r2SCAN gives Sr3CaMn2FeO10 [I4mm] a B0 of 159 GPa.
r2SCAN predicts that Pt2Se3 [C2/m] has a B0 of 61 GPa.
r2SCAN predicts that Th3In2C [P4132] has a B0 of 86 GPa.
r2SCAN gives YTa2Al4 [I4/mmm] a B0 of 129 GPa.
r2SCAN+rVV10 gives Ga2SbSe4 [P4/nnc] a B0 of 27 GPa.
r2SCAN+U gives Ti2VO4 [C2/c] a B0 of 173 GPa.
r2SCAN gives In3GaP4 [I-42m] a B0 of 73 GPa.
r2SCAN predicts that Y4MnTe7 [Cm] has a B0 of 50 GPa.
r2SCAN+rVV10 gives Ni6AlTe2 [I4mm] a B0 of 131 GPa.
r2SCAN gives MoCr4 [I4/m] a B0 of 124 GPa.
r2SCAN gives KLiSe [P4/nmm] a B0 of 26 GPa.
r2SCAN+rVV10 gives AgIn3P2Se2 [P-4m2] a B0 of 61 GPa.